{"formula": "K2NaTiOF5", "sg": "I4mm", "xc": "PBEsol", "lattice parameter along the a axis [Å]": 5.868, "c lattice constant [Å]": 8.385}
{"formula": "Hf2TaMoSi2", "sg": "Pmc2_1", "xc": "r2SCAN", "lattice parameter along the a axis [Å]": 3.532, "lattice constant b [Å]": 8.302, "c lattice constant [Å]": 6.935}
{"formula": "Cu2HgSnS2Te2", "sg": "C2", "xc": "r2SCAN", "lattice parameter along the a axis [Å]": 12.99, "lattice constant b [Å]": 5.903, "c lattice constant [Å]": 5.923}
{"formula": "Ta2Ir6B", "sg": "Fm-3m", "case": "Hf_Ta, substitution level 1/8", "xc": "r2SCAN", "lattice parameter along the a axis [Å]": 8.002, "avg. dopant–NN distance (12 neighbors) [Å]": 2.863, "volume change per atom [%]": 0.278}